Computed values

Within rev-vdW-DF2, CH3CH2I(ads) → C2H5(ads) + I(ads) on acetylacetonate-covered Rh(111) (1.9 ligands/nm²) (1.57 nm² cell, acac: acetylacetonate) (remark: this method missed its lab check on clean surfaces' barriers; the clean surface's cell may differ in width) is found to have a coverage-induced shift of the transition-state energy from its clean-surface value, both relative to the gas phase of 0.20 eV.

Within r2SCAN, Sn segregant at the Ti-terminated Ru(0001)/TiN(111) coincidence interface (Ru replaced by a solute atom 1.2 Å from the interface, coverage one solute per 1.01 nm², 16 and 13 surface cells matched, relative rotation 13.9°, TiN strained 0.3% and 0.3%) (remark: not checked against measurements; an idealized interface, with no sites tried inside the TiN) is found to have a segregation energy ΔE_seg from a bulk Ru substitutional site (negative if bound) of -0.41 eV.

Within r²SCAN molecular dynamics, the recoil ejection of HfS from the surface of (001) face of monoclinic HfO2, reconstructed while bare and then modified by O-to-S exchange at 0.9 per nm² (whole-group outward normal kick of HfS (shared ligands counted), surface bonds 5 Hf-O + 2 S-Hf, Hf depth 0.88 Å below the highest atom, 1.06 nm² cell at 0 K) (remark: not checked against measurements) is found to have an estimated kinetic energy of outward center-of-mass motion of escaped HfO2S for a recoil of 21.61 eV of 0.35 eV and an estimated kinetic energy of outward center-of-mass motion of escaped HfO2S for a recoil of 32.97 eV of 11.96 eV.

an Fe-atom interstitial in amorphous SiCN:H film material with hydrogen concentration of 39 at.% (for q = -1, averaged over cells with only the lowest-energy site of each counted) was studied in r2SCAN (remark: the glass is a bond-switching model), where its Bader charge of Fe equals 0.66 e and its total spin moment M_tot equals 3 Bohr magnetons.

Within r²SCAN on r²SCAN+rVV10 geometries, a C atom (in a molecule with no bond to the surface; bonded to H, 2 C and Ru; one of 5 alike) of intact adsorbed (2,4-dimethylpentadienyl)(ethylcyclopentadienyl)ruthenium on amorphous Al2O3 with a surface OH density of 7.2 nm⁻² (θ = 0.90 nm⁻²) (remark: one small patch, and a learned potential made the glass; the surface is metastable, as it has a lower form) is found to have a ground-state QTAIM charge of C of -0.14 e, a Bader charge of C with the core hole (hole charge included) of -1.19 e, an increase in the adsorbate's Bader electron population with the core hole (an overestimate of the charge transfer) of 0.07 and a full span of initial-state C 1s XPS shifts within the set of like atoms (highest − lowest) of 0.21 eV.

Within HSE06, Cr on Zr's site in monoclinic ZrO2 in P21/c (charge -1, spin 3/2, about C1 symmetry, nucleus: O with 1 Cr at 1.94 Å and 2 Zr at 2.05 to 2.07 Å, 1.94 Å from the atom with the most spin) is found to have a spin-up minus spin-down p occupation in the atom's PAW sphere of -0.011 electrons.

Within r²SCAN on HSE06 geometries, a complex of Y replacing Zr and F replacing O in zircon-type ZrSiO4 (charge +1, spin 1/2, about C1 symmetry, nucleus: Zr with 8 O at 2.07 to 2.31 Å, 2.2 Å from the atom with the most spin) (remark: the isotropic part is numerically unsure by about 3 MHz; the isotropic part lacks core polarization; in a test radical the isotropic part was over 25% off the all-electron value) is found to have an isotropic hyperfine parameter a for zirconium-91 of 7.62 MHz.

Within scalar-relativistic CCSD(T), the isolated neutral Tc–Re diatomic system (lowest state identified, spin-unrestricted SCF) (remark: unlike r2SCAN's) is found to have a N↑ − N↓ at 2 Å separation of 0.00.